Calculated properties

formula; symmetry; system; measured; functional; remark; result
W2Mo2Ir3Pt; Pmm2, No. 25; neutral W vacancy, 32 atoms per supercell, pure elements as reference; -; r2SCAN+rVV10; -; formation energy 3.47 eV
TaRuCo; P63/mmc, No. 194; neutral Ta vacancy, calculated in a cell of 36 atoms; -; DFT-r2SCAN; -; "mean outward NN displacement Δr around the defect -0.253 Å; largest displacement of a host atom 1.380 Å"
Ag3NO3Se; R3c, No. 161; Sn dopant on a Se site, 1-in-4 replacement; -; DFT-r2SCAN; -; "lattice parameter a 8.472 Å; lattice parameter c 11.46 Å; mean distance between the dopant and its 4 nearest neighbours 1.987 Å; ΔV_atom/V_atom -0.609 %"
MgScS2; R-3m, No. 166; -; -; DFT-PBEsol; -; lowest optical-branch frequency at the BZ center (negative for an imaginary mode) 207.2 cm^-1
In5Sn3; P4/mmm; neutral In vacancy (site 1 of 3), 32-atom cell, Sn-rich; -; DFT-PBEsol; -; formation energy 0.43 eV
Mg2Al2Se5; P-3m1, No. 164; -; -; GW (G0W0 from PBEsol); -; calculated band-gap energy 2.52 eV
PtAu4Ag4; I4/mmm; (001) surface, 4.1 Å film; -; EAM (force field); -; surface energy σ 1.12 J/m²
Pt3In; I4/mmm, No. 139; (1 0 0)-oriented surface, film thickness 8.1 Å; -; DFT-HSE06; doubtful: it includes the strain energy of another functional's geometry; surface energy σ 1.61 J/m²
Ti3Pd4; I4/mmm, No. 139; (1 0 1)-oriented surface, film thickness 9.6 Å; -; rev-vdW-DF2; doubtful: it includes the strain energy of another functional's geometry; surface energy σ 2.17 J/m²
Ge3PO4F3; P1, No. 1; neutral O vacancy (site 2 of 4), 33 atoms per supercell, pure elements as reference; -; DFT-r2SCAN; -; formation energy 4.15 eV
Co3Si; P63/mmc; -; -; DFT-r2SCAN; doubtful: the cells may be in different spin or electronic states, so their differences needn't come from the stated change; electronic density of states near the Fermi level (within about 0.4 eV) 1.062 states/eV per atom
chalcopyrite cadmium silicon arsenide; I-42d, No. 122; Be dopant on a Cd site, 1-in-8 replacement; undoped CdSiAs2 (chalcopyrite, I-42d): band gap = 1.55 eV (at Γ); DFT-HSE06; -; "calculated widest DOS gap near the Fermi level EF 1.634 eV; calculated HOMO-LUMO energy gap ΔEHL 1.634 eV"
Sc6Al2O; Fm-3m; (111) surface, 5.1 Å film; -; DFT-r2SCAN; -; "average nearest-neighbour interatomic distance 2.389 Å; slab thickness d between the centres of the outermost atoms 2.665 Å; minimum distance between any two atoms 2.208 Å"
Y3CBi; P63/mmc; (10-10) surface, 17.5 Å film; -; SevenNet-l3i5 (machine-learned potential); -; surface energy σ 0.33 J/m²
MnCo2; Cmcm, No. 63; (0 0 1)-oriented surface, film thickness 7.8 Å; -; MEAM (force field); -; surface energy σ 1.72 J/m²
Sr3MnN3; Cmcm, No. 63; neutral N vacancy (site 2 of 2), calculated in a cell of 28 atoms; -; r2SCAN+rVV10; -; calculated HOMO-LUMO energy gap ΔEHL 0.147 eV